Calculated properties

compound & case & method & remark & result \\
\hline
Si-terminated CaF2-type NiSi$_{2}$(111) with a single O atom adsorbed per surface supercell & (Ni) subsurface layer 0.78 Å below the top layer as cut, in-plane cell area 151 Å² & r²SCAN + Boltzmann transport & this method missed its lab check on pure metals & diffuse scattering fraction 1 - p (0 for specular scattering) 0.518; excess resistivity × film thickness per surface, thick-film limit 15.72 μΩ cm nm; diffuse scattering cross-section per defect, σ$_{diff}$ 3.5 Å²; defect-induced increase in the resistivity-thickness product, scaled to a defect density of 1 nm⁻² 1.05 μΩ cm nm \\
CsCl-type NiAl with its (110) face coated by a thin layer of melt-quenched Al$_{2}$O$_{3}$ & overlayer of 48 atoms/nm², configurational average (n = 2), 93 Å² surface supercell & r²SCAN + Boltzmann transport & this method missed its lab check on pure metals; a learned potential made the layer & diffuse scattering fraction 1 - p (0 for specular scattering) 0.651; dρ/d(1/t) per surface in the thick-film limit, averaged over transport directions 9.01 μΩ cm nm; thickness-normalized surface resistivity contribution, Δρ·t per surface, thick film, [001] current direction 5.82 μΩ cm nm; thickness-normalized surface resistivity contribution, Δρ·t per surface, thick film, [1$\bar{1}$0] current direction 12.22 μΩ cm nm \\
hexagonal close-packed Ru(0001) with randomly deposited, annealed O at an areal density of 4.0 atoms/nm² & mean over 2 configurations, 101 Å² surface unit cell & r²SCAN + Boltzmann transport & this method missed its lab check; the samples are probably one ordered structure & diffuse scattering fraction 1 - p (0 for specular scattering) 0.686; excess resistivity × film thickness per surface, thick-film limit 4.90 μΩ cm nm \\
body-centered cubic Mo(110) covered by a thin melt-quenched Si$_{3}$N$_{4}$ overlayer & overlayer of 50 atoms/nm², configurational average (n = 2), 112 Å² surface supercell & PBEsol + Boltzmann transport & the same calculation in r2SCAN missed its lab check; a learned potential made the layer & diffuse scattering fraction 1 - p (0 for specular scattering) 0.756; dρ/d(1/t) per surface in the thick-film limit, averaged over transport directions 7.75 μΩ cm nm; thickness-normalized surface resistivity contribution, Δρ·t per surface, thick film, [001] current direction 8.98 μΩ cm nm; thickness-normalized surface resistivity contribution, Δρ·t per surface, thick film, [1$\bar{1}$0] current direction 6.50 μΩ cm nm \\
D513 Cu2Al3(11-20) with one adsorbed C atom per cell & surface cell area 142 Å² & PBEsol + Boltzmann transport & the same calculation in r2SCAN missed its lab check on pure metals; a wider cell would probably scatter more & diffuse scattering fraction 1 - p (0 for specular scattering) 0.645; dρ/d(1/t) per surface in the thick-film limit, averaged over transport directions 17.35 μΩ cm nm; thickness-normalized surface resistivity contribution, Δρ·t per surface, thick film, [0001] current direction 20.45 μΩ cm nm; thickness-normalized surface resistivity contribution, Δρ·t per surface, thick film, [1$\bar{1}$00] current direction 14.24 μΩ cm nm; diffuse scattering cross-section per defect, σ$_{diff}$ 52.3 Å²; defect-induced increase in the resistivity-thickness product, scaled to a defect density of 1 nm⁻² 14.08 μΩ cm nm \\
P21/m AuAl(010) under a thin melt-quenched Al2O3 layer & layer of 50 atoms per nm², mean of 2 samples, 160 Å² surface cell, cell with β = 92° & PBEsol + SOC + Boltzmann transport & the same calculation in r2SCAN missed its lab check on pure metals; a learned potential made the layer; a wider cell would probably scatter more & diffuse scattering fraction 1 - p (0 for specular scattering) 0.691; dρ/d(1/t) per surface in the thick-film limit, averaged over transport directions 14.49 μΩ cm nm; thickness-normalized surface resistivity contribution, Δρ·t per surface, thick film, [100] current direction 18.69 μΩ cm nm; added resistivity times thickness per surface of a thick film (current perpendicular to [100]) 10.29 μΩ cm nm \\
fcc Al(111) with one adsorbed C atom per cell & 111 Å² surface cell & PBEsol + Boltzmann transport & the same calculation in r2SCAN missed its lab check & diffuse scattering fraction 1 - p (0 for specular scattering) 0.660; excess resistivity × film thickness per surface, thick-film limit 5.89 μΩ cm nm; diffuse scattering cross-section per defect, σ$_{diff}$ 18.8 Å²; defect-induced increase in the resistivity-thickness product, scaled to a defect density of 1 nm⁻² 1.68 μΩ cm nm \\
Si-terminated fluorite NiSi2(111) under a monolayer of hexagonal BN & (Ni) subsurface layer 0.78 Å below the top layer as cut, in-plane cell area 151 Å² & r²SCAN + Boltzmann transport & this method missed its lab check on pure metals & diffuse scattering fraction 1 - p (0 for specular scattering) 0.495; excess resistivity × film thickness per surface, thick-film limit 15.02 μΩ cm nm \\
CsCl-type RuAl(110) roughened by a half-monolayer strip of its own atoms between two straight steps & steps about 12.7 Å apart, 76 Å² surface cell & r²SCAN + Boltzmann transport & this method missed its lab check on pure metals & diffuse scattering fraction 1 - p (0 for specular scattering) 0.640; dρ/d(1/t) per surface in the thick-film limit, averaged over transport directions 6.98 μΩ cm nm; surface-induced resistivity increment times thickness, Δρ$_{s}$·d, per surface (thick film, step-parallel transport along [001]) 1.24 μΩ cm nm; size-effect resistivity increase × thickness for one surface (thick film, J ∥ [1$\bar{1}$0], J ⊥ steps) 12.76 μΩ cm nm \\
CsCl-type NiAl(100) (Al-term.) + 1 Cl(ads) per cell & surface cell area 131 Å² & r²SCAN + Boltzmann transport & this method missed its lab check on pure metals & diffuse scattering fraction 1 - p (0 for specular scattering) 0.059; excess resistivity × film thickness per surface, thick-film limit 0.67 μΩ cm nm; diffuse scattering cross-section per defect, σ$_{diff}$ 4.8 Å²; defect-induced increase in the resistivity-thickness product, scaled to a defect density of 1 nm⁻² 0.54 μΩ cm nm \\
Al-terminated θ-CuAl2(110) roughened by 0.25 monolayer of its own atoms on random lattice sites & mean of 2 samples, cut with its top layer 1.35 Å above the next (Al) layer, termination variant 1, 163 Å² surface cell & PBEsol + Boltzmann transport & the same calculation in r2SCAN missed its lab check on pure metals & diffuse scattering fraction 1 - p (0 for specular scattering) 0.832; dρ/d(1/t) per surface in the thick-film limit, averaged over transport directions 10.39 μΩ cm nm; thickness-normalized surface resistivity contribution, Δρ·t per surface, thick film, [001] current direction 9.69 μΩ cm nm; thickness-normalized surface resistivity contribution, Δρ·t per surface, thick film, [1$\bar{1}$0] current direction 11.09 μΩ cm nm \\
bare, step-free C11b MoSi$_{2}$(112) surface with Si as the terminating layer & termination with the outermost layer 0.65 Å above the (Mo) layer beneath it, primitive surface unit cell & r²SCAN + Boltzmann transport & this method missed its lab check on pure metals & diffuse scattering fraction 1 - p (0 for specular scattering) 0.752; dρ/d(1/t) per surface in the thick-film limit, averaged over transport directions 92.31 μΩ cm nm; thickness-normalized surface resistivity contribution, Δρ·t per surface, thick film, [11$\bar{1}$] current direction 166.72 μΩ cm nm; thickness-normalized surface resistivity contribution, Δρ·t per surface, thick film, [1$\bar{1}$0] current direction 20.01 μΩ cm nm; unrelaxed 1 − p, with p the Fuchs specularity parameter (0 for specular reflection) 0.774; Δρ·d per surface, thick-film limit, p = 0 122.77 μΩ cm nm \\
CsCl-type ScAl with its (110) face coated by a thin layer of melt-quenched TiN & overlayer of 44 atoms/nm², configurational average (n = 2), 128 Å² surface supercell & PBEsol + Boltzmann transport & the same calculation in r2SCAN missed its lab check on pure metals; a learned potential made the layer; the bare face reconstructs in this cell; so thin a layer can crystallize, which makes the result depend on the cell & diffuse scattering fraction 1 - p (0 for specular scattering) 0.515; dρ/d(1/t) per surface in the thick-film limit, averaged over transport directions 19.54 μΩ cm nm; thickness-normalized surface resistivity contribution, Δρ·t per surface, thick film, [001] current direction 19.05 μΩ cm nm; thickness-normalized surface resistivity contribution, Δρ·t per surface, thick film, [1$\bar{1}$0] current direction 20.01 μΩ cm nm \\
bcc Mo(111) roughened by 0.5 monolayer of its own atoms on random lattice sites & mean of 2 samples, 155 Å² surface cell & LAK + Boltzmann transport & the same calculation in r2SCAN missed its lab check & diffuse scattering fraction 1 - p (0 for specular scattering) 0.856; excess resistivity × film thickness per surface, thick-film limit 10.18 μΩ cm nm \\
Al-terminated A15 Mo3Al(111) with a flat, clean surface & primitive surface cell & r²SCAN + Boltzmann transport & this method missed its lab check on pure metals & diffuse scattering fraction 1 - p (0 for specular scattering) 1.154; excess resistivity × film thickness per surface, thick-film limit 26.75 μΩ cm nm; unrelaxed 1 − p, with p the Fuchs specularity parameter (0 for specular reflection) 1.183; Δρ·d per surface, thick-film limit, p = 0 23.19 μΩ cm nm \\
CsCl-type IrAl with its (110) face coated by a thin layer of melt-quenched TaN & overlayer of 43 atoms/nm², configurational average (n = 2), 101 Å² surface supercell & PBEsol + Boltzmann transport & the same calculation in r2SCAN missed its lab check on pure metals; a learned potential made the layer; a wider cell would probably scatter more & diffuse scattering fraction 1 - p (0 for specular scattering) 0.411; dρ/d(1/t) per surface in the thick-film limit, averaged over transport directions 16.78 μΩ cm nm; thickness-normalized surface resistivity contribution, Δρ·t per surface, thick film, [001] current direction 11.55 μΩ cm nm; thickness-normalized surface resistivity contribution, Δρ·t per surface, thick film, [1$\bar{1}$0] current direction 21.84 μΩ cm nm \\